Simulation summary

ordered Mg₀.₂Hg₀.₈Te (I-4m2) by DFT (PBEsol) -> lattice parameter a 4.612 Å, lattice constant c 32.30 Å
In₃Mg (I4/mmm), (100) facet, 11.5 Å film by DFT (PBEsol) (remark: doubtful: it includes the strain energy of another functional's geometry) -> E_surf 0.59 J/m²